{"formula": "amorphous InGaZnO4 of low density (5.53 g/cm³)", "case": "O atom (bonded to 2 In, 1 Ga and 1 Zn; 2.61 Å from the defect) at interstitial H (charge -1; as a hydroxyl; nearest metals In at 2.5 Å, In at 2.7 Å, Ga at 2.9 Å, In at 3.0 Å and Ga at 3.0 Å)", "xc": "r2SCAN", "remark": "not checked against measurements; a learned potential made the glass; it may ionize in a larger cell; metals trap two of the electrons, and in HSE06 such forms are almost never as stable as charge +1; without the cell's charged background, about 0.2 eV higher per unit of positive charge; with the core hole its sign may differ", "O 1s binding energy shift without final-state effects, relative to the O average in the defect-free film [eV]": -0.41, "initial-state O 1s core-level shift (CLS) from the same atom's binding energy in the pristine structure [eV]": 0.00}